Calculated properties

We ran DD-PBE0 on HSE06 geometries on the Si_Hf–Ti_Hf pair in polar orthorhombic hafnium oxide [#29] (charge +1, spin 1/2, about C1 symmetry, nucleus: Ti with 6 O at 1.84 to 2.24 Å, part of the defect, 5.13 Å from the atom with the most spin) (remark: a lower, rearranged state exists; the electron may be partly the host's own) and found that its integrated spin magnetization in the atom's Voronoi volume is 0.000 electrons. We ran DD-PBE0 on HSE06 geometries on Cd on Al's site in alpha-Al2O3 [R-3c] (charge +1, spin 1, about C3 symmetry, nucleus: Cd with 6 O at 2.04 to 2.15 Å, part of the defect, 2.15 Å from the atom with the most spin) and found that its integrated spin magnetization in the atom's Voronoi volume is 0.235 electrons.